DFT results

Q: What does DFT (PBE) give for tetragonal lanthanum copper oxytelluride (LaCuOTe) in #129 (remark: doubtful)?
A: The mean electronic relative permittivity is 9.203 and the long-wavelength refractive index (mean over directions) is 3.034.

Task: estimate the DFT (PBE) result for Sc3AlGaN5 in Imm2 (remark: doubtful).
Answer: mean electronic relative permittivity 9.040 and long-wavelength refractive index (mean over directions) 3.007

Task: estimate the DFT (PBE) result for orthorhombic hafnium germanate (HfGeO4) in #65 (lattice parameters set to HfSnO4 values) (remark: doubtful).
Answer: mean electronic relative permittivity 5.462 and long-wavelength refractive index (mean over directions) 2.337

Task: estimate the BLYP result for trigonal ScGa2InN4 in #156 (remark: doubtful).
Answer: mean electronic relative permittivity 6.504